Calculated properties

Formula; Case; Functional; Remark; Result
(0001) facet of wurtzite-type ZnO bearing 5.6 bridging hydroxyl (OH) groups per square nanometer; "reaction [C6H5N]H* + MoCl5 → [C6H5N]MoCl4* + HCl at a full inhibitor layer of aniline (bound by aniline + OH* → C6H6N* + H2O; 4.9 per nm²), 1.44 nm² supercell, gas pressure 10 Pa"; transition-state theory on rev-vdW-DF2//r2SCAN+rVV10; "not checked against measurements; from a constrained structure, not a true saddle; the adsorbed precursor is ionized, so this holds only at about one per cell; the final products' energy is unknown; the polar slab has an unscreened field; with estimated vibrations"; "common logarithm of the net per-site reaction rate in s⁻¹ at 250 °C, competition from other reactions ignored -36.6; common logarithm of the net per-site reaction rate in s⁻¹ at 400 °C, competition from other reactions ignored -28.6; common logarithm of the net per-site reaction rate in s⁻¹ at 550 °C, competition from other reactions ignored -23.5"
bare Mo(110); "reaction Mo(CO)6 → Mo(CO)6* (between the inhibitors) at a full inhibitor layer of (dimethylamino)trimethylsilane (bound by SiMe3(NMe2) → SiC5H14N* + ½ H2; 2.0 per nm²), 1.54 nm² cell, gas at 10 Pa"; transition-state theory on r2SCAN+rVV10; "not checked against measurements; from a constrained structure, not a true saddle; its electronic state is in doubt; other bonds change too; the inhibitors move aside, over an unknown barrier; the top may be a constrained point on the way into the layer; with estimated vibrations"; "common logarithm of the net per-site reaction rate in s⁻¹ at 150 °C, competition from other reactions ignored -5.5; common logarithm of the net per-site reaction rate in s⁻¹ at 250 °C, competition from other reactions ignored -5.1; common logarithm of the net per-site reaction rate in s⁻¹ at 350 °C, competition from other reactions ignored -4.7"
amorphous SiO2 with 4.1 OH/nm²; "reaction O-[C3H9Si]* + AlHMe2 → O-AlHMe* + [C3H9Si]Me (AlHMe2 = hydridodimethylaluminium) at a full inhibitor layer of (dimethylamino)trimethylsilane (bound by SiMe3(NMe2) + H* → SiC3H9* + C2H7N; 2.8 per nm²), 1.45 nm² supercell, gas pressure 10 Pa"; transition-state theory on rev-vdW-DF2//r2SCAN+rVV10; "not checked against measurements; one patch of a glass that a learned potential made; the slab has a lower form; with estimated vibrations"; "common logarithm of the net per-site reaction rate in s⁻¹ at 150 °C, competition from other reactions ignored -11.3; common logarithm of the net per-site reaction rate in s⁻¹ at 250 °C, competition from other reactions ignored -9.6; common logarithm of the net per-site reaction rate in s⁻¹ at 350 °C, competition from other reactions ignored -8.4"
clean Ru(0001) surface; "reaction [C4H9S]* + HfCp2Me2 → Me* + [C4H9S]Hf(C5H5)2Me (HfCp2Me2 = bis(cyclopentadienyl)dimethylhafnium) at a full inhibitor layer of butanethiol (bound by BuSH → C4H9S* + ½ H2; 5.7 per nm²), less one molecule per cell,, 1.57 nm² supercell, gas pressure 10 Pa"; transition-state theory on r2SCAN+rVV10; "not checked against measurements; a higher saddle may lie on the way; from a constrained structure, not a true saddle; the separated products may be too high; with estimated vibrations"; "common logarithm of the net per-site reaction rate in s⁻¹ at 150 °C, competition from other reactions ignored -28.8; common logarithm of the net per-site reaction rate in s⁻¹ at 250 °C, competition from other reactions ignored -24.0; common logarithm of the net per-site reaction rate in s⁻¹ at 350 °C, competition from other reactions ignored -20.6"
clean Cu(111) surface; "reaction Ru(EtCp)2 → C14H17Ru* + H* (by C-H scission; Ru(EtCp)2 = bis(ethylcyclopentadienyl)ruthenium) at a full inhibitor layer of octylphosphonic acid (bound by OctPO3H2 → PC8H18O3* + ½ H2; 5.4 per nm²), 1.48 nm² supercell, gas pressure 10 Pa"; transition-state theory on optB88-vdW//r2SCAN+rVV10; "not checked against measurements; a surface atom is drawn up, over an unknown barrier; from a constrained structure, not a true saddle; the final products' energy is unknown; the inhibitors move aside, over an unknown barrier; with estimated vibrations"; "common logarithm of the net per-site reaction rate in s⁻¹ at 150 °C, competition from other reactions ignored -70.3; common logarithm of the net per-site reaction rate in s⁻¹ at 250 °C, competition from other reactions ignored -57.0; common logarithm of the net per-site reaction rate in s⁻¹ at 350 °C, competition from other reactions ignored -47.9"
amorphous MoO3 with 4.1 × 10¹⁴ OH/cm² (model of Mo native oxide); reaction Ru(tmm)(CO)3 → Ru(tmm)(CO)2* + CO (Ru(tmm)(CO)3 = tricarbonyl(trimethylenemethane)ruthenium), 1.46 nm² supercell, gas pressure 10 Pa; transition-state theory on r2SCAN+rVV10; "this method missed its lab check on sticking probabilities; an approximate top, which may be no true saddle; its electronic state is in doubt; one patch of a glass that a learned potential made"; "common logarithm of the net per-site reaction rate in s⁻¹ at 150 °C, competition from other reactions ignored -9.8; common logarithm of the net per-site reaction rate in s⁻¹ at 250 °C, competition from other reactions ignored -7.9; common logarithm of the net per-site reaction rate in s⁻¹ at 350 °C, competition from other reactions ignored -6.5; common logarithm of the net per-site reaction rate in s⁻¹ at 450 °C, competition from other reactions ignored -5.5"
hydroxylated monoclinic ZrO2(-111), with 4.5 bridging OH per nm², carrying the product of Ru(acac)2(CO)2 → Ru(acac)(CO)2* + acac*; reaction Ru(acac)(CO)2* + H2 → RuH(CO)2* + Hacac, 1.33 nm² supercell, gas pressure 10 Pa; transition-state theory on optB88-vdW//r2SCAN+rVV10; "not checked against measurements; a higher saddle may lie on the way; the precursor's own reaction is doubtful"; "common logarithm of the net per-site reaction rate in s⁻¹ at 150 °C, competition from other reactions ignored -13.9; common logarithm of the net per-site reaction rate in s⁻¹ at 250 °C, competition from other reactions ignored -10.3; common logarithm of the net per-site reaction rate in s⁻¹ at 350 °C, competition from other reactions ignored -8.2; common logarithm of the net per-site reaction rate in s⁻¹ at 450 °C, competition from other reactions ignored -6.7"
hydroxylated monoclinic HfO2(-111) surface with 2.3 terminal and 2.3 bridging OH groups per nm²; "reaction Ru(tmm)(CO)3 → Ru(tmm)(CO)2* + CO (Ru(tmm)(CO)3 = tricarbonyl(trimethylenemethane)ruthenium) at a full inhibitor layer of (dimethylamino)trimethylsilane (bound by SiMe3(NMe2) + H* → SiC3H9* + C2H7N; 3.1 per nm²), less one molecule per cell,, 1.31 nm² supercell, gas pressure 10 Pa"; transition-state theory on HSE06-D3(BJ)//r2SCAN+rVV10; "not checked against measurements; the reference layer relaxed to a lower form; with estimated vibrations"; "common logarithm of the net per-site reaction rate in s⁻¹ at 150 °C, competition from other reactions ignored -24.8; common logarithm of the net per-site reaction rate in s⁻¹ at 250 °C, competition from other reactions ignored -20.3; common logarithm of the net per-site reaction rate in s⁻¹ at 350 °C, competition from other reactions ignored -17.1"